r2SCAN shifted to the HSE06 gap gives Na2SnF6 [P42/mnm] a refractive index at long wavelengths of 1.37, an electronic permittivity of 1.89, a refractive index at 589 nm of 1.38, a birefringence at long wavelengths of 0.014, a birefringence at 589 nm of 0.015 and a Abbe number of 90.